First-principles data

When Mg<sub>2</sub>SnSiN<sub>4</sub> (#121) (under 4 GPa pressure) is calculated with AM05, the calculated direct band gap is 2.054 eV.

When KAgN<sub>2</sub>S<sub>6</sub> (#160) is calculated with rev-vdW-DF2 (remark: doubtful: it relaxed to a cell whose proportions differ from the given one's by over 8%), the average volume per atom is 20.9 Å^3/atom.

We ran MACE-MPA-0 (machine-learned potential) on K2NiF2Br2 (C2/m) and found that its incompressibility is 20 GPa.

We ran DFT-LDA on CaYPt<sub>2</sub> (#123) (uniaxial [001] strain of +1.5%) (remark: without LO-TO splitting) and found that its highest optical phonon frequency at Γ is 241 cm-1.

When γ-CuTi-type TiAg (+3.6% [100]/[001] shear strain) is calculated with r2SCAN meta-GGA, the calculated bandgap energy is 0.00 eV.

When Y<sub>2</sub>Ti<sub>2</sub>GeSi (#99) is calculated with SOGGA11, the formation energy from the elements is -0.81 eV atom⁻¹.

When Zn<sub>3</sub>S<sub>2</sub>Se (#160) (+3% (0001) biaxial strain) is calculated with SevenNet-l3i5+D3(BJ) (machine-learned potential), the average volume per atom is 21.4 Å^3/atom.

We ran r2SCAN+D3(BJ) on BiInS<sub>3</sub> (#36) and found that its formation energy from the elements is -0.64 eV atom⁻¹.